{"compound": "CF2 adsorbed on amorphous InGaZnO4 with 6.9 OH per nm²", "system": "coverage 0.86 per nm², intact", "method": "r²SCAN+rVV10", "remark": "one small patch, and a learned potential made the glass; the surface is metastable, as it has a lower form; a bond of the surface opens", "shortest C-Ga bond length between adsorbate and surface [Å]": 2.01, "shortest C-O bond length between adsorbate and surface [Å]": 1.38, "shortest H···F hydrogen-bond distance (surface O-H donor) [Å]": 2.00, "maximum adsorption-induced C–F bond length change [Å]": 0.090}
{"compound": "methyl-terminated amorphous SiO₂ with residual OH (2.8 Si-CH₃ and 1.4 OH per nm²), a model of SiOCH", "system": "reaction OH* + pyrrole → NC4H4* + H2O, 1.45 nm² supercell, gas pressure 10 Pa", "method": "transition-state theory on ωB97M-V//r²SCAN+rVV10", "remark": "r2SCAN+rVV10 missed its lab check on sticking probabilities; one patch of a glass that a learned potential made; the slab may have a lower form", "Arrhenius activation energy of the surface reaction starting from the adsorbed state at 250 °C [eV]": 1.97, "base-10 logarithm of the unimolecular rate constant from the adsorbed state in s⁻¹ at 250 °C": -7.2, "log10(k_rev/s⁻¹) at 250 °C": -1.9, "log10 of the reactive uptake coefficient at 250 °C": -17.6}
{"compound": "hydroxylated monoclinic HfO₂ (1̄11) facet with 2.3 terminal OH and 2.3 μ-OH groups per nm²", "system": "Hf atom (in C12H14Hf; bonded to 10 C, and to 2 O of the surface) of the adsorbed product of the step O-H* + O-Hf(MeCp)2(OMe)* → (O)2Hf(MeCp)2* + MeOH (earlier: Hf(MeCp)2Me(OMe) binds at O-H and loses Me as CH4), θ = 0.76 nm⁻²", "method": "r²SCAN ΔSCF on r²SCAN+rVV10 geometries", "remark": "its lab check passed, but had no case like this; its calibration, in a metal, may not carry over; the product may have lower forms; less sure for a transition metal in a compound", "Hf 4f7/2 binding energy (referenced to the vacuum level of the adsorbate-free surface, calibrated to one measured line) [eV]": 21.28}
{"compound": "otherwise clean Si(001)-2×1", "system": "reaction OH* → O* + H* (decomposition of an adsorbed fragment; the group's H moves to a surface Si atom that is two bonds from its site, and its O atom bonds to a surface Si atom that is bonded to its site) at the two atoms of one dimer (Si-OH and Si-H), 2.36 nm² cell", "method": "r²SCAN+rVV10", "ΔZPE of reaction [eV]": -0.05}